splitting of Si(CH3)(OH)2–OSi(OH)3 (a cluster mimicking low-k organosilica) at the Si–O bond by H2F3⁻ under aqueous conditions, 3 further explicit waters, etchant at 1 mol/L, associative path
functional: B3LYP-D4/C-PCM
remark: this method missed its lab check
rise in G at 25 °C evaluated between the same two points as the ωB97M-V barrier: 72.4 kJ/mol

interstitially incorporated Y in amorphous TiSi, relaxed from the largest voids, mean over sites
functional: r²SCAN
remark: a learned potential made the glass
Q_B(Y) at the TS of the lowest-E_a hop: 1.37 e
volume enclosed by the zero-flux surfaces around Y at the lowest-barrier hop's saddle point: 15.2 Å3
m_Y at the transition state (TS) of the lowest-barrier hop: 0 Bohr magnetons
shortest interatomic distance to Y at the saddle point of the minimum-barrier jump: 2.66 Å

amorphous In-Ga-Zn oxide (In:Ga:Zn = 3:2:1), In atom (neighbours O at 2.03, 2.07, 2.20 and 2.21 Å; H at 1.86 Å; nearest metal Ga at 3.10 Å; 1.86 Å from the defect) at interstitial H (charge -1; as H on metal; nearest metals In at 1.9 Å, In at 2.2 Å, In at 2.7 Å, In at 2.8 Å and Ga at 2.9 Å)
functional: r2SCAN ΔSCF
remark: not checked against measurements; a learned potential made the glass; usually not the lowest form at this charge; without the cell's charged background, about 0.2 eV higher per unit of positive charge
In 3d core-level shift (CLS) from the mean In binding energy in the pristine film: -0.14 eV

nickel monosilicide (NiSi) in #62, cleavage fracture on (100) planes, MnP-type structure, axes b < a < c, cut between atomic planes 0.73 Å apart, with Si outermost on both sides
functional: r²SCAN
cohesive stress at a rigid separation of 0.15 Å: 17.7 GPa
cohesive stress at a rigid separation of 0.3 Å: 28.4 GPa
cohesive stress at a rigid separation of 0.45 Å: 33.8 GPa
cohesive stress at a rigid separation of 0.6 Å: 35.2 GPa
cohesive stress at a rigid separation of 0.8 Å: 33.0 GPa
cohesive stress at a rigid separation of 1.05 Å: 27.4 GPa

trimolybdenum silicide (Mo3Si) in #223, palladium diffusion by exchange with a vacancy, on Mo's site, paired with a vacancy of Mo
functional: RPBE on r2SCAN geometries
remark: the same calculation in r2SCAN missed its lab check; an upper bound
diffusion activation energy at constant vacancy concentration: 1.75 eV

hydroxylated monoclinic HfO2(-111) slab carrying 2.3 bridging and 2.3 terminal OH groups per square nanometer, band of the bend of OH bonded to Al and Hf (mixed with the Al-C stretch of CH2 bonded to Al and C; the lower in wavenumber of 2 such; one mode per cell) at the reacting site after the step O-H* + AlEt3 → O-AlEt2* + C2H6, 1.3 nm² cell
functional: r2SCAN+rVV10
remark: such values missed their lab check in r2SCAN+rVV10; the product may have lower forms
harmonic vibrational wavenumber ν̃: 590 1/cm

the reaction AlClF* → AlF* + Cl* on Al-terminated NiAl(100)
functional: RPBE//rev-vdW-DF2
remark: this method puts whole depositions too far uphill
ΔE_r (each adsorbed species calculated separately): -0.47 eV

a-Ga-Zn-O (cation ratio Ga:Zn = 1:5), O atom (bonded to 2 Ga and 2 Zn; 3.90 Å from the defect) at interstitial H (charge +1; as a hydroxyl; nearest metals Zn at 2.5 Å, Ga at 2.5 Å, Zn at 2.5 Å, Zn at 2.6 Å and Zn at 2.7 Å)
functional: r²SCAN
remark: such values missed their lab check; a learned potential made the glass; the sign means little, as η is near 1
¹⁷O quadrupolar coupling constant C_Q: 2.84 MHz
quadrupolar asymmetry: 0.92

α-cristobalite SiO2(101) at a coverage of 4.9 NH2 nm⁻², band of the C-C stretch of CH3 bonded to C (mixed with the N-C stretch of CH3 bonded to N; the higher in wavenumber of 2 such; 2 modes per cell) at the reacting site after the step N-H* + Hf(NEtMe)4 → N-Hf(NEtMe)3* + HNEtMe, 1.6 nm² cell
functional: PBEsol
remark: not checked against measurements; one of several forms of this termination; the product may have lower forms
IR intensity per cell with the field normal to the surface: 36 km/mol

silver (Ag) in #225, chlorine at an interstitial site, most stable site, Cl next to 6 Ag, Cl taken from Cl2 gas
functional: PBEsol on rescaled r2SCAN geometries
remark: not checked against measurements
energy of solution ΔE_sol (ZPE not included): 2.37 eV
ZPE-corrected solution energy (ZPE from r2SCAN): 2.40 eV

Ir(111) slab with a p(2×2) array of O adatoms in threefold fcc positions (¼ monolayer), C atom (bonded to 3 H and B; one of 3 alike) of intact adsorbed BMe3, coverage 0.98 per nm²
functional: RPBE ΔSCF on r2SCAN+rVV10 geometries
remark: not checked against measurements
core-level C 1s binding-energy shift (relative to C bonded to 3 H and B in gaseous BMe3, after adding the adsorbate-free surface's work function): -2.37 eV

clean Si(111)-2×2 with adatoms, band of the Si-H stretch of SiH bonded to three Si (mixed with the antisymmetric Ge-H stretch of GeH3 bonded to Si; one mode per cell) at the reacting site after the step GeH4(g) → GeH3* + H* (at an adatom and the nearest rest atom (bare Si and bare Si)), 1.5 nm² cell
functional: rev-vdW-DF2
remark: the product may have lower forms
harmonic vibrational wavenumber ν̃: 2072 1/cm